Task: estimate the DFT (r2SCAN) result for TlSc(CO3)2 (C2/c).
Answer: number of electrons in occupied 6s states per Tl atom 1.9, normalized first moment of the occupied Tl 6s projected density of states about the VBM -2.13 eV, number of electrons in occupied 6p states per Tl atom 0.5, normalized first moment of the occupied Tl 6p projected density of states about the VBM -3.35 eV, number of electrons in occupied 3d states per Sc atom 1.1 and normalized first moment of the occupied Sc 3d projected density of states about the VBM -3.98 eV

Task: estimate the DFT (r2SCAN) result for Ca2PdP3 (Fmmm).
Answer: number of electrons in occupied 4d states per Pd atom 9.4, palladium 4d band centre (filled states only, Fermi level at zero) -3.76 eV, number of electrons in occupied 3p states per P atom 4.0 and phosphorus 3p band centre (filled states only, Fermi level at zero) -3.79 eV

Task: estimate the r2SCAN+rVV10 result for LiTcO4·3H2O (P6_3mc).
Answer: number of electrons in occupied 4d states per Tc atom 4.2, normalized first moment of the occupied Tc 4d projected density of states about the VBM -4.06 eV, number of electrons in occupied 2p states per O atom 4.8, normalized first moment of the occupied O 2p projected density of states about the VBM -2.17 eV, number of electrons in occupied 1s states per H atom 0.3 and normalized first moment of the occupied H 1s projected density of states about the VBM -6.00 eV

Task: estimate the DFT (r2SCAN) result for La4Ag3O4S4 (I-42m).
Answer: number of electrons in occupied 4d states per Ag atom 9.8, silver 4d band centre (filled states only, Fermi level at zero) -3.45 eV, number of electrons in occupied 5d states per La atom 1.3, lanthanum 5d band centre (filled states only, Fermi level at zero) -2.86 eV, number of electrons in occupied 4f states per La atom 0.2 and lanthanum 4f band centre (filled states only, Fermi level at zero) -1.93 eV